Task: estimate the r2SCAN+rVV10 result for a free-standing (111) slab of cubic (Fm-3m) ZrO2 with 5 cation layers (2 H2O adsorbed on each surface per 45 Å² cell) (remark: not checked against measurements; the film left that phase as it relaxed, and what it became depends on the search; sensitive to the arrangement of H).
Answer: mean length of the bonds from μ_3-OH to cations on the lower-vacuum-level face 2.41 Å, average Bader charge of OH bridging 3 cations on the termination with the lower vacuum level -0.72 e, mean bond distance of H2O attached to 1 cation on the side with the lower vacuum level 2.33 Å and mean net charge per H2O from Bader analysis (bound to 1 cation, lower-vacuum-level face) 0.02 e